{"compound": "InBiO2", "space_group": "#12", "method": "MACE-MPA-0 (machine-learned potential)", "volume per atom [Å^3/atom]": 17.2}
{"compound": "IrPdCuGa", "space_group": "F-43m", "system": "at 2.5 GPa", "method": "HSE", "lowest q = 0 optical phonon frequency ν_opt (minus sign if imaginary) [cm-1]": 156.4}